Simulation summary

Hf$_2$TiSiC$_4$ (space group P3m1), pressure: 4 GPa by PBE0 => calculated minimum vertical band gap 2.461 eV